First-principles data

hexagonal ordered Ba₀.₇₅Sr₀.₂₅GaSi (space group P6̄m2)
functional: DFT-HSE06
minimum optical phonon frequency ω_min at the Γ point (imaginary modes negative): -57.26 1/cm

orthorhombic Mo₃Mn (space group Cmmm)
functional: DFT-HSE06
remark: doubtful
minimum optical phonon frequency ω_min at the Γ point (imaginary modes negative): 83.30 1/cm